Calculated properties

| compound | symmetry | system | functional | remark | result |
|---|---|---|---|---|---|
| AuAg$_9$InBi | Amm2 | - | PW91 | - | density of states within about 0.4 eV of the Fermi level 0.282 states/eV per atom |
| AgAlTe$_2$ (silver aluminum ditelluride) | R-3m | Te$_{Ag}^{×}$, supercell of 28 atoms | PBEsol | - | density of states within about 0.4 eV of the Fermi level 0.322 states/eV per atom |
| HfWN$_2$ | P-6m2 | V$_{N}^{×}$ (next to 2 Hf and 3 W), supercell of 32 atoms | AM05 | - | density of states within about 0.4 eV of the Fermi level 0.417 states/eV per atom |
| SrAl$_4$ | I4/mmm | Zn$_{Al}$ (4-fold site), 1/20 substitution | PBE | - | density of states within about 0.4 eV of the Fermi level 0.275 states/eV per atom |
| Nb2CN | P-6m2 | - | PBE | - | density of states within about 0.4 eV of the Fermi level 0.486 states/eV per atom |
| ReRu | P3m1 | - | rSCAN | - | density of states within about 0.4 eV of the Fermi level 0.729 states/eV per atom |
| Ti$_2$WMoAl$_{12}$ | I4/mmm | Al$_{Ti}^{×}$, supercell of 32 atoms | PBEsol | - | density of states within about 0.4 eV of the Fermi level 0.417 states/eV per atom |
| 1T-platinum(IV) selenide | - | - | revTPSS | - | density of states within about 0.4 eV of the Fermi level 0.241 states/eV per atom |
| HfMoN$_2$ | P-6m2 | - | revPBE | - | density of states within about 0.4 eV of the Fermi level 0.547 states/eV per atom |
| SiGeS2Se2 | P21/m | - | LDA | doubtful | density of states within about 0.4 eV of the Fermi level 0.189 states/eV per atom |
| Zr$_3$NbN$_4$ | Cmmm | - | PBEsol | - | density of states within about 0.4 eV of the Fermi level 0.361 states/eV per atom |
| WTi$_3$C$_4$ | R-3m | - | r²SCAN | - | density of states within about 0.4 eV of the Fermi level 0.258 states/eV per atom |
| TiTaCo$_6$ | P4/mmm | Mo$_{Ta}$, 1/4 substitution | PBEsol | - | density of states within about 0.4 eV of the Fermi level 1.095 states/eV per atom |
| TiSn3S4Te4 | R3m | - | r²SCAN | - | density of states within about 0.4 eV of the Fermi level 0.341 states/eV per atom |
| Fe$_4$O$_3$F$_5$ | Amm2 | V$_{O}^{×}$ (site 2 of 3), supercell of 24 atoms | LDA | - | density of states within about 0.4 eV of the Fermi level 0.588 states/eV per atom; spin polarisation near the Fermi level -2.18 %; net spin moment of the cell 0.719 μB; largest spin moment on one atom 3.648 μB |
| VScS2Se2 | P3m1 | N incorporated on the S sublattice (next to 3 V), 1 out of 8 | PBE+D3(BJ) | - | density of states within about 0.4 eV of the Fermi level 0.460 states/eV per atom; spin polarisation near the Fermi level -2.74 %; net spin moment of the cell 1.621 μB; largest spin moment on one atom 0.353 μB |
| ZrMoS$_4$ | P-6m2 | Mo$_{Zr}^{×}$, supercell of 54 atoms | PBE+D3(BJ) | - | density of states within about 0.4 eV of the Fermi level 0.241 states/eV per atom |
| PtSeTe | P3m1 | neutral Se vacancy, 27-atom cell | PBEsol | doubtful | density of states within about 0.4 eV of the Fermi level 0.363 states/eV per atom |
| Sc$_8$P$_3$I$_3$ | P-1 | Te$_{I}$ (site 1 of 2), 1/6 substitution | r²SCAN | - | density of states within about 0.4 eV of the Fermi level 0.686 states/eV per atom |
| Ge2PbC3 | P3m1 | - | vdW-DF-cx | - | density of states within about 0.4 eV of the Fermi level 0.153 states/eV per atom |
| IrWO$_5$ | Amm2 | V$_{W}^{×}$, supercell of 28 atoms | r²SCAN | - | density of states within about 0.4 eV of the Fermi level 0.450 states/eV per atom |
| Rh$_2$Al$_9$ | P2$_1$/c | - | PBEsol | - | density of states within about 0.4 eV of the Fermi level 0.245 states/eV per atom |
| MoTiBa2O6 | P4/mmm | neutral Ti-on-Ba antisite defect, supercell of 30 atoms | LDA | - | density of states within about 0.4 eV of the Fermi level 0.394 states/eV per atom |
| LuIn$_3$ | Pm-3m | Sc$_{Lu}$, 1/8 substitution | LAK | doubtful | density of states within about 0.4 eV of the Fermi level 0.351 states/eV per atom |
| ZrCl$_3$ (zirconium(III) chloride) | P6$_3$/mcm | Cl$_{i}^{×}$, supercell of 24 atoms | rev-vdW-DF2 | doubtful | density of states within about 0.4 eV of the Fermi level 0.139 states/eV per atom |
| HfFeGe | P-62m | - | PBEsol | - | density of states within about 0.4 eV of the Fermi level 0.687 states/eV per atom |
| Sr$_2$CaTa$_3$O$_9$ | P4/mmm | V$_{Ta}^{×}$ (site 1 of 2), supercell of 30 atoms | PBEsol | - | density of states within about 0.4 eV of the Fermi level 0.073 states/eV per atom |
| rock-salt hafnium(IV) carbide | Fm-3m | - | r²SCAN | - | density of states within about 0.4 eV of the Fermi level 0.120 states/eV per atom |
| TaIrSi | Pnma | - | PBE | - | density of states within about 0.4 eV of the Fermi level 0.319 states/eV per atom |
| NbV | Pm-3m | - | WC | - | density of states within about 0.4 eV of the Fermi level 1.543 states/eV per atom; energy of mixing from V and Nb in the Im-3m structure 57.01 meV/atom |
| LiFeAs | P4/nmm | Zn substituting for Li, 25% Zn | r²SCAN+rVV10 | - | density of states within about 0.4 eV of the Fermi level 0.538 states/eV per atom; spin polarisation near the Fermi level -16.81 %; net spin moment of the cell 8.906 μB; largest spin moment on one atom 2.306 μB |
| Zr$_3$CN$_2$ | I4/mmm | B$_{N}$, 1/10 substitution | PBEsol | - | density of states within about 0.4 eV of the Fermi level 0.255 states/eV per atom |